Calculated properties

r2SCAN+rVV10 run on clean W(110) surface, H2 adsorbed on a full inhibitor layer of butyl(dimethylamino)dimethylsilane (bound by SiMe2(nBu)(NMe2) → SiC8H20N* + ½ H2; 2.0 per nm²), A = 1.48 nm² per cell finished: closest H···H contact between the adsorbed molecule and the surface = 2.68 Å, adsorbate net charge from Bader analysis = 0.00 e
r2SCAN+rVV10 run on 4H-SiC(0001), with one H on each top Si atom, (cyclopentadienyl)tris(dimethylamido)hafnium adsorbed, 0.98 nm² cell (remark: on the hexagonally stacked one of this polytype's two terraces) finished: closest H···H contact between the adsorbed molecule and the surface = 2.26 Å, adsorbate net charge from Bader analysis = -0.01 e
r2SCAN+rVV10 run on bare TiN(100), H2 adsorbed on a full inhibitor layer of 1,3-dimethylimidazol-2-ylidene (bound by IMe → C5H7N2* + ½ H2; 3.4 per nm²), 1.78 nm² cell finished: closest H···H contact between the adsorbed molecule and the surface = 2.38 Å, adsorbate net charge from Bader analysis = -0.01 e
r2SCAN+rVV10 run on pristine C54-TiSi₂(001), H2 adsorbed on a full inhibitor layer of ethanol (bound by EtOH → C2H5O* + H*; 5.1 per nm²), A = 1.57 nm² per cell (remark: the reference surface relaxed to a lower form; the slab has a lower form) finished: closest H···H contact between the adsorbed molecule and the surface = 2.78 Å, adsorbate net charge from Bader analysis = 0.00 e